Calculated properties

crystal  space group  case  functional  remark  result  experiment
Al2CS  R-3m  -  r²SCAN  -  mass density 2.57 g/cm^3; energy above the convex hull of competing phases -21 meV atom⁻¹; cohesive energy 5.16 eV/atom  -
SnSb3  R-3m  (02-21) surface  r2SCAN+rVV10  -  electron work function 4.77 eV  -
SrB4O7  Pmn21  -  HSE06  -  magnetization M 0.00 μB/atom  -
spinel ZnSc2O4  -  -  r2SCANh  -  magnetization M 0.00 μB/atom  -
spinel MgMn2O4  I41/amd  -  r2SCAN+U  -  modulus of elasticity in shear 61 GPa; E 161 GPa  -
Pd8Te  I4/mmm  -  r²SCAN  -  width of the energy window where the principal components of Re ε differ in sign 0.00 eV; CIELAB chroma 6.4; L* 86; a* (redness/greenness) 0.00; yellowness (b*) 6; plasma energy (minimum over polarisation directions) 4.23 eV  -
RbAu4Bi4  P42/nmc  -  r2SCAN+rVV10  -  magnetization M 0.00 μB/atom  -
(11-21)-oriented BaFe2Al9 surface  P6/mmm  -  r²SCAN  -  specific surface energy 1.33 J/m²  -
Zn2TiON2  Cmc21  temperature: 300  Boltzmann equation in the hybrid HSE06  -  HSE06-BTE ⟨κ_l⟩ at 300 K 28.51 W/(m K); smallest principal value of the lattice thermal conductivity tensor at 300 K (HSE06) 21.64 W/(m K); HSE06 anisotropy ratio (max/min) of the lattice thermal conductivity at 300 K 1.57; mean relative phonon linewidth at 300 K (HSE06) 1.0 %; wave-like tunneling fraction of κ_L at 300 K from the Boltzmann transport equation with HSE06 0.81 %  -
Y3GeS2  P-3m1  -  r²SCAN  -  calculated band gap 0.00 eV  -
Zr3Si  P42/n  (110) surface  r²SCAN  -  electron work function 3.34 eV  -
Li2MgSiTe4  I-42m  -  PBEsol, with HSE06's band energies  -  acoustic-phonon resistivity share ρ_ac/ρ for electrons (nearest 5%) 5 %; τ_m (electrons) 33 fs; mobility of electrons along the most favourable axis, calculated with full matrix elements 150 cm²/(V s); abs(S) at n_e = 10¹⁸ cm⁻³ (same model) 390 μV K⁻¹; electron density-of-states effective mass (HSE06) 0.67 m_e; electron mobility perpendicular to the c axis in a tetragonal, trigonal or hexagonal crystal 150 cm²/(V s)  -
Sc2CdN  Pmmn  -  r²SCAN  the magnetic order is undecided  maximum on-site magnetic moment 0.12 μ_B; spontaneous magnetization 0.10 T; magnitude of the spin polarization at the Fermi level 27 %  -
KAlTe2  I4/mcm  -  r²SCAN  -  bulk modulus K 21 GPa  -
TbCoB  P4/nmm  -  r2SCAN+DMFT at 600 K with a fixed double counting, paramagnetic, from the conductivity under 0.5 eV  -  effective plasma frequency ω_p from the DMFT optical spectral weight below 0.5 eV 3.95 eV  -
BiSb3Te6  R3m  -  HSE06 with spin-orbit coupling where it matters  -  electron effective mass m* 0.15 m_e  -
(012)-oriented CaMg4Zn surface  Pmma  -  r²SCAN  -  specific surface energy 0.79 J/m²  -
KAgCO3  Ibca  -  HSE06  -  calculated minimum direct band gap 3.84 eV  -
Sr3GeN3  R-3  (2-1-13) surface  r²SCAN  -  specific surface energy 0.86 J/m²  -
V2O3  Ibca  -  r2SCAN+U  -  mass density 4.78 g/cm^3; energy above the convex hull of competing phases -46 meV atom⁻¹  V2O3 (R-3c): density = 4.87 g/cm³ (293 K)
ordered Mg0.875Cd0.0625Zn0.0625O  I4/mmm  -  r²SCAN  -  r2SCAN-BTE κ_l ∥ a at 300 K 16.03 W/(m K); κ_L along b at 300 K (r2SCAN, phonon BTE) 16.03 W/(m K); c-axis lattice thermal conductivity at 300 K from the Boltzmann transport equation with r2SCAN 16.10 W/(m K); mean free path above which phonons carry half of the heat at 300 K (Boltzmann transport, r²SCAN) 164.8 nm; isotope-pure κ_ph at T = 300 K, averaged over directions (BTE, r2SCAN) 16.52 W/(m K); fractional four-phonon contribution to the inverse lifetime of heat-carrying phonons at 300 K from Boltzmann transport theory at the r2SCAN level 6.7 %  -
Bi14MoO24  P1  -  r²SCAN  -  electron effective mass m* 1.19 m_e  -
double perovskite LiLa2NbO6  -  -  HSE06  without LO-TO splitting  highest phonon wavenumber at q = 0 (without LO–TO splitting) 732 cm^-1  -
(111)-oriented Hf3TaRu4 surface  P4/mmm  -  r²SCAN  -  electron work function 3.99 eV  -